DFT results

BLYP run on gallium monoselenide, 2D sheet finished: E_vac − E_VBM = 5.44 eV
HSE06@PBE run on reidite (zirconium(IV) silicate), (0 0 1) slab, film 7.8 angstroms in thickness finished: electron affinity (EA) = 2.45 eV
PET-OMat-S (machine-learned potential) run on InGaNAs (P3m1) (remark: without LO-TO splitting) finished: highest phonon wavenumber at q = 0 (without LO–TO splitting) = 500 cm⁻¹
PET-OMat-S (machine-learned potential) run on Hf3WAl2C2 (P3m1), B substituting for C (next to 3 Hf and 3 W), 1 in 8 finished: substitutional energy = 0.28 eV